Simulation summary

LiCuP2N4 (space group I-4); r2SCAN; shear modulus: 113 GPa; Young's modulus: 282 GPa
Sr3Al5P (space group P21/m); r2SCAN; volume: 25.6 Å³/atom
NaTiHg (space group Pbcm); r2SCAN; energy of formation: -0.14 eV/atom
K2LiAsF6 (space group Pmmn); r2SCAN; energy of formation: -2.73 eV/atom
RbLi(NO3)2 (space group Pc), (010) surface; r2SCAN; surface energy: 0.20 J/m2
Cr2NbO6 (space group P-421m); r²SCAN+U; density: 5.19 g/cm³; states at Fermi level: 0.072 per eV per atom
Be2AlGe2N5 (space group P21); r2SCAN; energy of formation: -0.93 eV/atom
NaHgAs (space group F-43m); r²SCAN+rVV10; density: 7.12 g/cm³; energy above competing phases: 38 meV/atom; cohesive energy: 1.95 eV/atom; states at Fermi level: 0.01 per eV per atom
Ta6ReAu (space group Pm-3), (110) surface; r2SCAN; surface energy: 3.11 J/m2
NaSbN2 (space group I-42d); r2SCAN; volume: 15.4 Å³/atom
Be6P3N (space group Ia-3); r2SCAN; bulk modulus: 111 GPa
Nb2Mn3Be (space group P63/mmc), (10-12) surface; r2SCAN; surface energy: 2.54 J/m2
Na2Mg(SO3)2·2H2O (space group P-1); r²SCAN+rVV10; density: 2.35 g/cm³; energy above competing phases: 55 meV/atom; cohesive energy: 4.15 eV/atom
FeRu6Sn14 (space group Im-3m); r2SCAN; largest atomic moment: 2.55 μB; magnetisation: 0.00 T; size of the spin polarisation at Fermi level: 0.00 %; lead of parallel spins over the best other order: -95 meV per magnetic atom
Ni4Pd (space group Cm), (31-3) surface; r²SCAN+rVV10; surface energy: 2.19 J/m2
rock-salt MnO (space group Fm-3m); r²SCAN+U; net moment per magnetic atom with spins free to turn: 0.00 μB